gas-phase reaction SiH3(NMe2) + NH3 → SiH3(NH2) + HNMe2 by PBE0-D3(BJ) => magnitude of the imaginary frequency at the transition state 1276 1/cm, transition-state N-H bond length (bond being broken) 1.336 Å, transition-state Si-N bond length (bond being broken) 1.901 Å, N-H distance of the forming bond at the TS 1.243 Å, Si-N distance of the forming bond at the TS 2.030 Å
gas-phase reaction Y(OMe)3 → YH(OMe)2 + HCHO by PBE0-D3(BJ) => magnitude of the imaginary frequency at the transition state 237 1/cm, transition-state C-H bond length (bond being broken) 2.772 Å, transition-state Y-O bond length (bond being broken) 2.388 Å, Y-H distance of the forming bond at the TS 2.063 Å
gas-phase reaction AlH2(EtCp) → AlH + cyclo[C(CH2CH3)CHCH2CHCH] by PBE0-D3(BJ) (remark: a bond opens before this saddle, over an unknown barrier) => magnitude of the imaginary frequency at the transition state 419 1/cm, breaking Al-C bond distance at the TS 2.589 Å, breaking Al-H bond distance at the TS 1.857 Å, length of the forming C-H bond in the transition state 1.297 Å
gas-phase reaction Rh(C5Me5)(cod) + H2 → RhH(cod) + C5Me5H, cod: 1,5-cyclooctadiene by PBE0-D3(BJ) => magnitude of the imaginary frequency at the transition state 1060 1/cm, TS H-H distance (bond cleaved) 1.130 Å, transition-state Rh-C bond length (bond being broken) 2.731 Å, C-H distance of the forming bond at the TS 1.465 Å, Rh-H distance of the forming bond at the TS 1.630 Å